Calculations on one Ne atom in amorphous Al2SiO5 (at one cell's bottleneck, in a ring of 4 Al, 2 Si and 6 O atoms, centred 1.43 Å from the nearest atom of the undisturbed glass, closest contact Ne to O 2.23 Å) with PBE0-D3(BJ) on r2SCAN+rVV10 geometries (remark: not checked against measurements; a learned potential made the glass; counted from a lower form of the glass) yield a barrier to diffusion (highest point of the easiest path through the glass, relative to the lowest site) of 1.80 eV. Calculations on one Ar atom in Hf2Si2O5N2 (amorphous) with r2SCAN on r2SCAN+rVV10 geometries (remark: not checked against measurements; a learned potential made the glass; in some cells what the saddle joins is unconfirmed, or the top is approximate, as no saddle converged, or the energy may include a settling of the glass) yield a barrier to diffusion (highest point of the easiest path through the glass, relative to the lowest site, median over 5 cells) of 3.24 eV.